First-principles data

Within ωB97X-D3(BJ), gaseous SiF3(OAc)⁺ (doublet, cation of: (acetato)trifluorosilane) is found to have a zero point energy (ZPE) of 1.643 eV. Within ωB97X-D3(BJ), gaseous InMe(nBu) (name: butyl(methyl)indium) is found to have a zero point energy (ZPE) of 4.281 eV. Within ωB97X-D3(BJ), gaseous Ni(CO)2(NMe3)⁻ (doublet, anion of: dicarbonyl(trimethylamine)nickel) (remark: more diffuse functions might bind the anion more; the ion is at best metastable) is found to have a zero point energy (ZPE) of 3.743 eV. Within ωB97X-D3(BJ), gaseous W(NH3)⁺ (sextet, cation of: amminetungsten) is found to have a zero point energy (ZPE) of 1.055 eV, a minimum harmonic frequency ω_min of 446 1/cm and a maximum harmonic vibrational wavenumber of 3532 1/cm. Within ωB97X-D3(BJ), gaseous GaMe2(CH2SiMe3)⁻ (doublet, anion of: dimethyl(trimethylsilylmethyl)gallium) (remark: the ion is at best metastable) is found to have a zero point energy (ZPE) of 5.661 eV. gaseous ZrCp2Cl2 (name: dichlorobis(cyclopentadienyl)zirconium) was studied in ωB97X-D3(BJ), where its zero point energy (ZPE) equals 4.744 eV. gaseous Si(SiCl3)Cl2 (name: dichloro(trichlorosilyl)silicon) was studied in ωB97X-D3(BJ), where its zero point energy (ZPE) equals 0.282 eV, its minimum harmonic frequency ω_min equals 25 1/cm and its maximum harmonic vibrational wavenumber equals 624 1/cm. gaseous HfCl3(OtBu)⁻ (doublet, anion of: (tert-butoxo)trichlorohafnium) was studied in ωB97X-D3(BJ), where its zero point energy (ZPE) equals 3.498 eV. gaseous InMe3(py)⁺ (doublet, cation of: trimethyl(pyridine)indium) was studied in ωB97X-D3(BJ), where its zero point energy (ZPE) equals 5.358 eV. Within ωB97X-D3(BJ), gaseous MoO(OMe)⁺ (triplet, cation of: methoxooxomolybdenum) is found to have a zero point energy (ZPE) of 1.221 eV, a minimum harmonic frequency ω_min of 60 1/cm and a maximum harmonic vibrational wavenumber of 3192 1/cm. Within ωB97X-D3(BJ), gaseous Pt(CO)3⁺ (doublet, cation of: tricarbonylplatinum) is found to have a zero point energy (ZPE) of 0.644 eV, a minimum harmonic frequency ω_min of 65 1/cm and a maximum harmonic vibrational wavenumber of 2329 1/cm. gaseous SeBr2⁺ (doublet, cation of: selenium dibromide) was studied in ωB97X-D3(BJ), where its zero point energy (ZPE) equals 0.052 eV. Within ωB97X-D3(BJ), gaseous ZnMe(NHtBu)⁺ (doublet, cation of: (tert-butylamido)(methyl)zinc) is found to have a zero point energy (ZPE) of 4.716 eV. gaseous WOF4(OMe2)⁺ (doublet, in loosely held pieces, cation of: (dimethyl ether)tetrafluorooxotungsten) was studied in ωB97X-D3(BJ), where its zero point energy (ZPE) equals 2.465 eV. Within ωB97X-D3(BJ), gaseous ZnMe(NSi2H6)⁺ (doublet, cation of: (disilylamido)(methyl)zinc) is found to have a zero point energy (ZPE) of 2.490 eV. Within ωB97X-D3(BJ), gaseous MoH2F4 (name: tetrafluorodihydridomolybdenum) is found to have a zero point energy (ZPE) of 0.693 eV, a minimum harmonic frequency ω_min of 104 1/cm and a maximum harmonic vibrational wavenumber of 2168 1/cm. Within ωB97X-D3(BJ), gaseous ZnEt(NH2) (name: amido(ethyl)zinc) is found to have a zero point energy (ZPE) of 2.431 eV. gaseous SiF3(O2CH)⁺ (doublet, cation of: trifluoro(formato)silane) was studied in ωB97X-D3(BJ), where its zero point energy (ZPE) equals 0.893 eV, its minimum harmonic frequency ω_min equals 35 1/cm and its maximum harmonic vibrational wavenumber equals 3007 1/cm. gaseous SnMe3(CH2tBu)⁺ (doublet, cation of: trimethyl(neopentyl)tin) was studied in ωB97X-D3(BJ), where its zero point energy (ZPE) equals 7.019 eV. Within ωB97X-D3(BJ), gaseous ScCl2(SMe)⁺ (doublet, cation of: dichloro(methanethiolato)scandium) is found to have a zero point energy (ZPE) of 1.113 eV, a minimum harmonic frequency ω_min of 35 1/cm and a maximum harmonic vibrational wavenumber of 3200 1/cm. Within ωB97X-D3(BJ), gaseous BHBr2⁻ (doublet, anion of: dibromoborane) is found to have a zero point energy (ZPE) of 0.335 eV. Within ωB97X-D3(BJ), gaseous TaF5(OH2)⁻ (doublet, anion of: aquapentafluorotantalum) is found to have a zero point energy (ZPE) of 0.955 eV. gaseous XeF⁺ (singlet, cation of: xenon monofluoride) was studied in ωB97X-D3(BJ), where its zero point energy (ZPE) equals 0.043 eV and its harmonic frequency equals 699 1/cm. gaseous SiH2(NHMe2)⁺ (doublet, cation of: (dimethylamine)dihydridosilicon) was studied in ωB97X-D3(BJ), where its zero point energy (ZPE) equals 3.075 eV.